Simulation summary

| compound | symmetry | theory | remark | net magnetic moment μ [Bohr magnetons per atom] |
|---|---|---|---|---|
| tetragonal La4SrON4 | I4/m, no. 87 | DFT (r2SCAN) | - | 0.00 |
| orthorhombic HgCa2 | Pnma, no. 62 | DFT (r2SCAN) | - | 0.00 |
| trigonal Ga2InIr3 | P-3m1, no. 164 | DFT (r2SCAN) | - | 0.00 |
| hexagonal GeSb2Te4 | R-3m | r²SCAN+D4 | - | 0.00 |
| Ag5Au5Zn2 | C2/m | DFT (r2SCAN) | - | 0.00 |
| rhombohedral RhAl7Cu8O16 | R-3m, no. 166 | B3LYP | - | 0.00 |
| trigonal Ru2BaO6 | P-31m, no. 162 | DFT (r2SCAN) | - | 0.00 |
| cubic ScSr26O27 | Fm-3m, no. 225 | DFT (r2SCAN) | - | 0.00 |
| rhombohedral TaYC2 | R-3m, no. 166 | DFT (r2SCAN) | - | 0.00 |
| modified-fluorite RuO2 | - | DFT (r2SCAN) | - | 0.00 |
| rhombohedral La4N3 | R-3m, no. 166 | r²SCAN+D4 | the magnetic order is undecided | 0.06 |
| monoclinic Nb2PbO6 | C2/m, no. 12 | DFT (r2SCAN) | - | 0.00 |
| trigonal ScSiI | P-3m1, no. 164 | r²SCAN+rVV10 | - | 0.00 |
| orthorhombic InLa3Te2 | Immm, no. 71 | DFT (r2SCAN) | - | 0.00 |
| triclinic WAlGa14O24 | P1, no. 1 | DFT (r2SCAN) | the magnetic order is undecided | 0.00 |
| triclinic P4O7S | P-1, no. 2 | r²SCAN+rVV10 | - | 0.00 |